Simulation summary

Task: estimate the RPBE result for diffusion of the pair of substitutional Si and a vacancy on Ta sites along the (11-21) twin boundary in WC-type TaN (remark: not checked against measurements; not relaxed in its magnetic state).
Answer: minimum migration barrier over directions, relative to the bulk value -0.56 eV and migration barrier in the easiest direction minus the bulk's, plus the segregation energy -3.17 eV

Task: estimate the DFT-PBEsol result for diffusion of the Si self-interstitial along the coincidence interface of Si-terminated NiSi2(111) with Ti-terminated TiN(111) (7:12 surface unit cells, twist angle 10.9°, in-plane strain in TiN of -2.8% and -2.8%) (remark: the same calculation in r2SCAN missed its lab check; an idealized interface; a path might leave an antisite behind; the defect's lowest form includes an antisite, and might come apart).
Answer: minimum migration barrier over directions, relative to the bulk value 0.76 eV and migration barrier in the easiest direction minus the bulk's, plus the segregation energy -2.30 eV

Task: estimate the DFT-PBEsol result for diffusion of the pair of substitutional Mo and a vacancy on Si sites along the Σ11 (113)[1-10] symmetric tilt grain boundary in fluorite NiSi2 (remark: not checked against measurements; not relaxed in its magnetic state).
Answer: minimum migration barrier over directions, relative to the bulk value -0.21 eV and migration barrier in the easiest direction minus the bulk's, plus the segregation energy -0.73 eV

Q: What does RPBE give for diffusion of the Si self-interstitial along the coincidence interface of B20 CoSi(001) with TiN(001) (4:9 surface unit cells, twist angle 0°, in-plane strain in TiN of -2.4% and -2.4%) (remark: the same calculation in r2SCAN missed its lab check; an idealized interface; not relaxed in its magnetic state; the defect's lowest form includes an antisite, and might come apart; the interface was relaxed in a higher electronic state)?
A: The minimum migration barrier over directions, relative to the bulk value is 0.90 eV and the migration barrier in the easiest direction minus the bulk's, plus the segregation energy is -3.34 eV.

Task: estimate the DFT-r2SCAN result for diffusion of the B interstitial or interstitialcy along the Σ19 (331)[1-10] symmetric tilt grain boundary in diamond-cubic Si (net charge 0 e) (remark: not checked against measurements; a filled level lies in the conduction band, so the defect's own charge may not be the cell's).
Answer: minimum migration barrier over directions, relative to the bulk value 0.77 eV and migration barrier in the easiest direction minus the bulk's, plus the segregation energy -0.25 eV